| compound | system | theory | remark | maximum energy along the proposed path relative to the separately adsorbed products [eV] |
|---|---|---|---|---|
| the reaction O2* → 2 O* on Ru(0001) precovered with 2.5 acac per nm² | 1.59 nm² cell, acac: acetylacetonate | rev-vdW-DF2 | this method missed its lab check on clean surfaces' barriers; the barrier may be far too high, as the top wasn't joined to the reactant; no saddle, as the path falls straight to the products | 3.73 |